Computed values

When Pt on Si's site next to Sn on Si's site in diamond cubic Si in Fd-3m (charge +1, spin 1/2, about Cs symmetry, nucleus: Si with 4 Si at 2.35 Å, 3.76 Å from the atom with the most spin, mean of 2 alike) is calculated with PBEsol on HSE06 geometries, the Voronoi spin population of the atom is 0.027 electrons.

We ran r2SCAN meta-GGA on an O atom (bonded to 2 Ga; to 2 Ga and 1 Zn without the defect; 2.51 Å from the defect) at an O vacancy (charge +2; the missing O was bonded to 2 Ga and 1 Zn; nearest metals Ga at 1.8 Å, Zn at 1.9 Å, Ga at 2.7 Å, In at 3.1 Å and Zn at 3.1 Å) in amorphous multicomponent oxide with In, Ga and Zn cations in a mole ratio of 1:3:6 (remark: such values missed their lab check; a learned potential made the glass) and found that its ¹⁷O NMR quadrupolar coupling parameter C_Q is 5.65 MHz and its quadrupolar asymmetry parameter η$_{Q}$ is 0.84.

We ran HSE06 hybrid DFT on Sr replacing Hf next to S replacing O (Sr$_\text{Hf}$–S$_\text{O}$) in monoclinic hafnium oxide in P2$_{1}$/c, #14 (charge -1, spin 1/2, on the O site with 3 Hf at a mean 2.08 Å, about C1 symmetry, nucleus: O with 3 Hf at 2.09 to 2.15 Å, 2.56 Å from the atom with the most spin) (remark: this charge is never the stable one) and found that its oxygen-17 hyperfine interaction tensor eigenvalue closest to zero is -3.85 MHz, its ¹⁷O principal hyperfine coupling constant (middle by magnitude) is -4.12 MHz, its ¹⁷O HFC principal value A$_{ii}$ (greatest in magnitude) is -22.5 MHz and its core correction A$_{1c}$ to the ¹⁷O Fermi-contact hyperfine coupling is 4.88 MHz.

When the Ga-O pair (Ga on Si's site and O off-centre on a vacant Ni site) in NiSi in Pnma (MnP type structure, 96-site supercell, 1.96 Å apart, on lattice sites 2.36 Å apart, sharing no host neighbours, O beside 2 Si) is calculated with PBEsol on rescaled r2SCAN geometries (remark: not checked against measurements; may include binding to the vacancy beside O), the E$_{bind}$ (> 0 attractive, < 0 repulsive) is -0.234 eV.

When the reaction N2* → 2 N* on Ru(10-15) precovered with 8.9 NH per nm² (1.35 nm² cell) is calculated with rev-vdW-DF2 (remark: the barrier may be too high, as the path starts above the reactants' lowest state), the length of the breaking N-N bond at the TS is 1.82 Å, the rigid-slab imaginary frequency at the first-order saddle point, given as a positive number is 407 cm^-1, the net QTAIM charge on the adsorbate in the transition state is -1.33 e and the zero-point vibrational energy correction to the forward reaction barrier is -0.05 eV.

We ran HSE06 hybrid DFT on Cd replacing Al (Cd$_\text{Al}$) in α-alumina (charge 0, spin 1/2, about C1 symmetry, nucleus: Al with 6 O at 1.84 to 1.97 Å, 1.89 Å from the atom with the most spin) and found that its aluminum-27 nuclear quadrupole coupling eQV_zz/h is -2.79 MHz, its electric field gradient asymmetry parameter is 0.55, its Voronoi spin population of the atom is -0.004 electrons, its atomic s spin population ρ$_{s}$ (PAW sphere) is -0.001 electrons, its integrated p spin density inside the atomic PAW sphere is -0.002 electrons and its d-orbital spin population in the atom's PAW sphere is -0.001 electrons.

We ran r2SCAN with half a core hole on an O atom (neighbours Zn at 1.96 Å (which has 4 O), In at 2.10 Å (6 O), Zn at 2.14 Å (4 O), In at 2.20 Å (6 O)) in a-InGaZnO$_{4}$ cooled at a rate of 270 × 10¹² K/s (defect-free, melt-quenched sample 6, broadened by 1 eV, energy scale aligned to the experimental peak of ZnO) (remark: not checked against measurements; a learned potential made the glass) and found that its O K-edge XANES peak height (absolute cross section, peak 1 of 2) is 0.91 Mb and its σ$_{peak}$ (O K-edge, 2nd of 2 peaks) is 1.17 Mb.

When the recoil ejection of Zn from the surface of bare wurtzite ZnO(10-10) (kick along the outward normal to the Zn atom, which has 4 Zn-O bonds to the surface and lies 0.84 Å below the highest atom, 1.34 nm² cell at 0 K, one trajectory after a recoil of 14.72 eV) is calculated with r2SCAN molecular dynamics, the maximum restoring force on the Zn atom is 4.70 eV/Å, the height of the Zn atom above its initial position when the force peaks is 2.77 Å, the trajectory angle to the surface normal upon detachment of the zinc is 28 °, the surface-parallel component of the Zn kinetic energy at escape is 0.50 eV, the total kinetic energy of the slab atoms at the moment the Zn comes clear is 1.55 eV and the maximum slab-atom displacement d$_{max}$ as the Zn clears the surface is 2.31 Å.

When a Si dangling bond (backed by three C) near the interface of SiO2 on 4H-SiC(1-100) (0.2 Å into the 4H-SiC from interface 1, total charge 0, reaction: Si• + HF → Si-F + H) is calculated with RPBE (remark: one path at one site in one model; the released atom ends up bonded, not free; a higher saddle may be missing; the products have a lower arrangement; not checked against measurements), the activation energy for the reverse reaction, E$_{a}$,r is 0.75 eV.

We ran r2SCAN+rVV10//rev-vdW-DF2 on atomic I adsorbed on Si-terminated NbSi2(10-12) precovered with 16.3 F per nm² (1.53 nm² cell) (remark: the same calculation in rev-vdW-DF2 missed its lab check on clean surfaces; the surface itself rearranges; the layer rearranges into a higher form than its reference, and a lower one may exist; the layer has a lower arrangement that the search missed; may include a further rebuilding of the surface) and found that its chemisorption or physisorption energy (negative if bound) is -1.46 eV and its ΔE$_{ads}$ relative to the clean surface (positive = weaker adsorption) is 1.43 eV.

When the V_W–F complex in tungsten disilicide in I4/mmm, #139 (fluorine with 1 Si in its first coordination shell) is calculated with r2SCAN meta-GGA, the Bader charge on F is -0.94 e and the V$_{Bader}$(F) is 9.9 Å^3.

We ran PBEsol on HSE06 geometries on Al on Zr's site next to Al on Zr's site in monoclinic ZrO2 in P21/c (charge -1, spin 1/2, about C1 symmetry, nucleus: O with 1 Al at 1.92 Å and 1 Zr at 2.22 Å, with the most spin) (remark: this charge is never the stable one) and found that its ¹⁷O Fermi contact term is -35.9 MHz, its electron–nuclear dipolar coupling constant T for ¹⁷O (A∥ = A$_{iso}$ + 2T) is -91.6 MHz, its oxygen-17 quadrupole coupling constant (QCC) is -9.56 MHz and its Voronoi spin population of the atom is 0.612 electrons.

When InMe3 adsorbed on α-cristobalite SiO2(101) with 4.9 NH2 per nm² (coverage 0.61 × 10¹⁴ cm⁻², molecular state) is calculated with RPBE-D3//r2SCAN+rVV10 (remark: not checked against measurements; the surface is metastable, as it has a lower form), the E$_{slab}$+ads − E$_{slab}$ − E$_{ads}$,free is -0.98 eV.

When Te on P's site next to a vacancy of P in zinc-blende GaP in F-43m (charge +1, spin 1/2, about C1 symmetry, nucleus: Ga with 3 P at 2.36 to 2.44 Å and 1 Ga at 2.70 Å, 3.74 Å from the atom with the most spin) is calculated with r2SCAN on HSE06 geometries (remark: this charge is never the stable one), the Voronoi spin population of the atom is 0.054 electrons.

When a self-supporting film (orientation (100), thickness 0.51 nm) of intermetallic ScAl in Pm$\bar{3}$m, #221 (3 atomic layers, Al-terminated on both sides, T = 300 K, transport along [010]) is calculated with r2SCAN meta-GGA (remark: not checked against measurements; another spin state competes), the ballistic conductance per unit width is 4.36 G₀/nm, the ballistic Landauer conductance per cross-sectional area G/A is 0.668 ×10¹⁵ S/m², the ballistic G/A as a fraction of the bulk value is 1.76 and the CRTA conductivity divided by the bulk value at identical τ is 2.27.

When the ligand-exchange channel of the gas-phase IrCl(CO)$_{3}$ + SiH$_{3}$N(CH$_{3}$)$_{2}$ reaction leading to Ir(N(CH$_{3}$)$_{2}$)(CO)$_{3}$ + SiH$_{3}$Cl is calculated with PW6B95-D3(BJ)//ωB97X-D3(BJ) (remark: not checked against measurements), the enthalpy of reaction at 298 K is 52.9 kJ/mol.

We ran r2SCAN+rVV10 on rescaled r2SCAN geometries on P migration by the interstitial mechanism in CoSi in P213 (at rest P takes a site of Si and pushes that atom out) (remark: not checked against measurements; the barrier for three-dimensional diffusion is at rougher settings; one hop wasn't confirmed by a DFT saddle, so a barrier may be higher; reaching this path from the most stable site may cost more) and found that its classical energy barrier to three-dimensional migration (no ZPE) is 0.86 eV and its migration energy E$_{m}$ for three-dimensional diffusion including r2SCAN ZPE is 0.85 eV.

We ran PBE0-D3(BJ)//ωB97X-D3(BJ) on the homogeneous gas reaction in which WH$_{3}$(O)Cl and SiH$_{4}$ swap ligands to yield WH$_{4}$(O) and SiH$_{3}$Cl (remark: not checked against measurements) and found that its enthalpy of reaction at 298 K is 109.5 kJ/mol.

When an O vacancy with added 2 H near the interface of amorphous Al2O3 on amorphous SiO2 (0.5 Å into the amorphous SiO2 from interface 1) is calculated with HSE06 hybrid DFT (remark: one site in one model; the passivant doesn't stay bonded at the defect; this method missed its lab check), the a$_{iso}$ (29Si, atom with the most spin, q = +1) is -705.2 MHz.

We ran DFT (PBEsol) on Mn substituting for Si at the tetragonal MoSi$_{2}$(110)/N-terminated TiN(111) coincidence interface (solute coverage 1 atom per 0.71 nm², 4:9 coincidence cell, 0.1° rotation, TiN strained 0.9% and 0.6%) (remark: not checked against measurements; an idealized interface, with no sites tried inside the TiN; the solute relaxes over 1 Å off that site) and found that its min E$_{seg}$ vs. substitutional solute in bulk MoSi$_{2}$ (E$_{seg}$ < 0: segregation favored) is -1.44 eV.

When an O atom (bonded to 1 Ga at 1.82 Å, 1 Hf at 2.01 Å and 1 In at 2.19 Å; 2.2 Å from the defect's centre; 0.9 Å into the amorphous InGaZnO4 from the interface) at an O vacancy (charge 0; 0.9 Å into the amorphous InGaZnO4 from the interface) in a stack of amorphous HfO$_{2}$/amorphous InGaZnO$_{4}$ heterostructure is calculated with PBEsol ΔSCF on HSE06 geometries (remark: atoms' shifts narrowly missed their lab check; one small model of the interface), the O 1s chemical shift relative to the same atom in the absence of the defect is -0.30 eV, the initial-state contribution to the O 1s core-level shift relative to the same atom without the defect is -0.20 eV and the ΔE$_{B}$^final(O 1s), screening term only, vs. the same atom without the defect is -0.10 eV.

We ran rev-vdW-DF2//r2SCAN+rVV10 on the etch step *CoCl + *Cl → CoCl2(g) (the Co is an adatom, and takes Cl from the terrace) on Co(0001) whose terrace holds 4.8 Cl atoms per nm² (0.84 nm² surface cell) (remark: not checked against measurements; the open-shell product is less sure) and found that its ΔE$_{r}$ for forming the separated products is 2.99 eV, its E$_{des}$(product) is 3.13 eV and its desorption energy of the gaseous product from its lowest adsorbed form found is 3.23 eV.

We ran ωB97X-D3(BJ) on the transition state for gas-phase ligand exchange between ReF$_{6}$ and AlH$_{3}$ to give ReHF$_{5}$ and AlH$_{2}$F (2S+1 = 2, step 2 of a 2-step path) and found that its r(Al–F) for the bond made in the reaction is 1.73 Å and its Al-F MBO (bond formed on reaction) is 0.78.

We ran ωB97X-D3(BJ) on the transition state of the gas-phase ligand exchange SiH2Cl2 + Si(CH3)3(N(CH3)2) → SiHCl2N(CH3)2 + SiH(CH3)3 (singlet path) and found that its Si···H separation in the bond undergoing cleavage is 1.71 Å, its Mayer bond index of the breaking Si···H bond is 0.40, its Si···N separation in the bond undergoing cleavage is 2.10 Å, its Mayer bond index of the breaking Si···N bond is 0.51, its forming Si–N bond length is 1.81 Å and its Mayer bond order of the developing silicon–nitrogen bond is 0.85.